DFT results

Ge(110):H with one H on every top-layer Ge atom, plus 4.4 adsorbed H per nm², reaction H(g) → H(surface), surface area of 1.36 nm² per cell by r²SCAN+rVV10 (remark: this method missed its lab check on metals; a rebuilt layer, which a real surface needn't reach) => average reaction energy from zero to this coverage -2.15 eV
initially clean GaN(10-10) with 6.1 adsorbed HBr molecules per nm², reaction HBr(g) → HBr(surface, split or whole), surface area of 0.99 nm² per cell by HSE06//r²SCAN+rVV10 (remark: not checked against measurements) => average reaction energy from zero to this coverage -2.72 eV, average reaction energy from 4.1 per nm² to this coverage -1.93 eV